First-principles data

* SnGeSi<sub>4</sub>N<sub>8</sub> (space group #6), neutral Si vacancy defect (Vac<sub>Si</sub>) (site 1 of 4), 28-atom cell, chemical potentials of the pure elements: DFT-PBE energy of formation 10.7 eV
* Ge3Si7 (space group Imm2), neutral Si-on-Ge antisite (site 1 of 2), 30-atom cell, Si-rich: DFT-PBE (remark: doubtful: it includes the strain energy of another functional's geometry) energy of formation 0.0 eV
* beta-pyrochlore CsOs<sub>2</sub>O<sub>6</sub>, neutral Os vacancy defect (Vac<sub>Os</sub>), 36-atom cell, chemical potentials of the pure elements: SevenNet-0 (machine-learned potential) energy of formation 3.4 eV
* Mg<sub>3</sub>ZnSe<sub>4</sub> (space group #166), neutral Zn vacancy defect (Vac<sub>Zn</sub>), 32-atom cell, chemical potentials of the pure elements: DFT-PBEsol energy of formation 2.4 eV
* GaBN2 (space group P3m1), neutral B-on-Ga antisite, 36-atom cell, from the pure elements: WC (remark: doubtful: it includes the strain energy of another functional's geometry) energy of formation -2.5 eV
* InGa3TeSe3 (space group P1), neutral Se vacancy (site 6 of 6), 32-atom cell, from the pure elements: PET-MAD-S 1.6+D3(BJ) (machine-learned potential) energy of formation 2.5 eV
* rucklidgeite (PbBi<sub>2</sub>Te<sub>4</sub>) (space group #166), neutral Pb vacancy defect (Vac<sub>Pb</sub>), 28-atom cell, chemical potentials of the pure elements: DFT (LDA) (remark: doubtful: it includes the strain energy of another functional's geometry) energy of formation 2.3 eV
* Si<sub>6</sub>Ge<sub>5</sub>Sn (space group #156), neutral native Sn interstitial (Sn<sub>i</sub>), 36-atom cell, chemical potentials of the pure elements: DFT-PBEsol (remark: doubtful: it includes the strain energy of another functional's geometry) energy of formation 2.2 eV